Simulation summary

DFT-HSE06 predicts that the cadmium telluride CdTe (ε_[110] = +0.8%, uniaxial) has a calculated lowest direct bandgap of 1.474 eV, an E(ε) − E(0) of 0.289 meV atom⁻¹ and a uniaxial stress (+ tensile, − compressive) of 0.328 GPa. In experiments on unstrained CdTe (zinc blende, F-43m), the band gap is 1.5 eV. DFT-HSE06 gives Y6WO12 (space group R-3) (+1.2% uniaxial strain along [0001]) a calculated lowest direct bandgap of 4.787 eV, an E(ε) − E(0) of 1.273 meV atom⁻¹ and a uniaxial stress (+ tensile, − compressive) of 2.497 GPa. optB88-vdW predicts that CaTl2I4 (space group C2/m) (remark: doubtful: it relaxed to a cell whose proportions differ from the given one's by over 8%) has a calculated lowest direct bandgap of 3.005 eV. DFT-PBEsol gives Ca3S2Te (space group P-3m1) (-2.25% biaxial strain in the (0001) plane) a calculated lowest direct bandgap of 1.684 eV. HSE06+D3 predicts that BCl (space group P42/nmc) has a calculated lowest direct bandgap of 4.380 eV. DFT-PBEsol predicts that the rubidium yttrium telluride RbYTe2 (space group R-3m, no. 166) has a calculated lowest direct bandgap of 1.998 eV. DFT-HSE06 predicts that ordered CdS0.375Se0.625 (space group R3m, no. 160) has a calculated lowest direct bandgap of 1.538 eV. DFT-PBEsol predicts that ordered ZnS0.2Te0.8 (space group I-4m2, no. 119) has a calculated lowest direct bandgap of 1.091 eV. GW (G0W0@r²SCAN) gives the rhenium aluminum silicide ReAlSi (space group P4/nmm, no. 129) a calculated lowest direct bandgap of 1.130 eV. DFT-HSE06 gives SrCaMgS3 (space group C2/c) a calculated lowest direct bandgap of 4.088 eV. DFT-HSE06 predicts that the yttrium gallium aluminum nitride YGaAl3N5 (space group Imm2, no. 44) (with the lattice vectors of InGaAl3N5) has a calculated lowest direct bandgap of 3.288 eV. DFT-HSE06 gives TeO3 (space group R-3c) (+0.8% uniaxial strain along [0001]) a calculated lowest direct bandgap of 2.873 eV.